hexagonal Re<sub>3</sub>N [P-6m2, hexagonal], (11-20) plane strained biaxially by +1%; DFT-PBEsol; elastic strain energy: 6.202 meV per atom; mean in-plane stress (negative in compression): 8.204 GPa